Calculated properties

According to HSE06, Sr2LuNbO6 (C2/m) has a density of 6.471 g/cm³, a mean distance to the nearest neighbour of 2.110 Å, a lattice constant a of 9.994 Å, a lattice constant b of 5.809 Å, a lattice constant c of 5.831 Å and a β of the conventional cell of 125.2 °. According to r2SCAN, Nb₃Ti₂Mo₂ (R3̄m) has a density of 7.961 g/cm³, a mean distance to the nearest neighbour of 2.656 Å, a lattice constant a of 4.607 Å, a lattice constant c of 19.29 Å and a mean distance from the Ti site to its 14 nearest neighbours of 2.986 Å. According to r2SCAN+D3(BJ), ZrSn2Te6 (P-3m1) has a density of 6.279 g/cm³, a mean distance to the nearest neighbour of 2.933 Å, a lattice constant a of 4.072 Å and a mean distance from the Te site to its 3 nearest neighbours of 2.934 Å. According to r2SCAN, C11b NbSi2 (I4/mmm) has a density of 5.632 g/cm³, a mean distance to the nearest neighbour of 2.680 Å, a lattice constant a of 3.273 Å, a lattice constant c of 8.206 Å and a shortest distance from Nb to another atom of 2.697 Å. Experimentally, NbSi2 (C40, P6222) has a density of 5.66 g/cm³.